Calculated properties

DFT-r2SCAN predicts that BaPdTl(001) (No. 57) has a work function of 2.82 eV. r2SCAN+rVV10 gives Sc3AlO6 (No. 148) a shear modulus of 95 GPa and a Young's modulus of 247 GPa. DFT-r2SCAN gives Hf3In5 (Cmmm) a shear modulus of 49 GPa and a Young's modulus of 126 GPa. DFT-r2SCAN predicts that Lu2Ni2Hg (No. 65) has a shear modulus of 37 GPa and a Young's modulus of 98 GPa. rev-vdW-DF2 gives Sr2Bi2Te5 (P-3m1) a density of 6.34 g/cm³ and an energy above competing phases of 32 meV/atom. DFT-HSE06 predicts that Ag16Cd8PdSi7O32 (No. 1) has a calculated band gap of 1.25 eV. DFT-r2SCAN gives Ag2GeO3 (No. 19) a density of 6.49 g/cm³, an energy above competing phases of 18 meV/atom and a cohesive energy of 3.97 eV/atom. DFT-r2SCAN gives Ag7In(P2O7)4 (No. 5) (remark: the magnetic order is undecided) a largest atomic moment of 0.46 μB and a magnetisation of 0.00 T. DFT-HSE06 gives NaNdFeWO6 (P21) a density of 6.93 g/cm³ and an energy above competing phases of -5 meV/atom. DFT-PBEsol predicts that Sc3Ge7 (No. 65) has a mean surface energy of the equilibrium shape of 1.027 J/m², a share of the equilibrium shape on its main form of face of 32 %, a flatness of the equilibrium shape of 1.04, an elongation of the equilibrium shape of 1.06, a sphericity of the equilibrium shape of 0.94 and a formation energy of a 5 nm particle of -0.421 eV per atom. DFT-r2SCAN predicts that Bi3RuTa12O36 (No. 1) has a density of 8.71 g/cm³, an energy above competing phases of 61 meV/atom and a cohesive energy of 6.77 eV/atom. DFT-r2SCAN predicts that Ca4Ir3O10 (No. 14) has a volume of 12.5 Å³/atom. DFT-r2SCAN predicts that the (10-11) surface of Y2Mn2Co15 (R-3m) has an adsorption energy of O by r2SCAN of -1.634 eV. DFT-r2SCAN gives CoSn-type NiIn(10-10) (non-spin-polarized) a surface energy of 1.33 J/m2. r2SCAN+rVV10 predicts that Zr5O2 (No. 15) has a formation energy of -1.75 eV/atom. the study of doping limits (r2SCAN+rVV10, against HSE06's band edges) predicts that MgBe2Te3 (No. 9) has a n-type doping limit below the conduction-band bottom of 0.65 eV, a p-type doping limit above the valence-band top of -0.38 eV and a higher doping limit of 0.65 eV. the study of doping limits (r2SCAN+rVV10, against HSE06's band edges) predicts that Ca3MoO6 (No. 148) has a n-type doping limit below the conduction-band bottom of -0.50 eV and a p-type doping limit above the valence-band top of 1.47 eV. DFT-r2SCAN predicts that Tm2Rh3Al9 (No. 63) has a formation energy of -0.89 eV/atom. r2SCAN+rVV10 predicts that CdIn2Se4 (I-42m) has a magnetic moment of 0.00 μB/atom. HSE06+D3 predicts that PbPd8O2(Se2O5)7(SeO3) (No. 1) has a volume of 14.6 Å³/atom. derived from HSE06, and from the study of self-trapping (r2SCAN, with the carrier's self-interaction removed), with any spin-orbit correction gives SbO(PO4) (No. 15) a calculated band gap, with any spin-orbit shift, less the depth of the self-trapped hole's level of 2.54 eV. DFT-r2SCAN gives Mn4Fe3Al (No. 71) a bulk modulus of 112 GPa. DFT-r2SCAN predicts that Ra4Ge2O (P21/m) has a shear modulus of 7 GPa and a Young's modulus of 18 GPa. DFT-r2SCAN predicts that Sr3PbMgO6 (R-3c) (no spin) has a volume of 14.2 Å³/atom.